Simulation summary

Sr3PuN4 (Fmm2, no. 42) by HSE06 => Δn at 248 nm (HSE06 bands) 1.267, HSE06 refractive index at 248 nm 2.59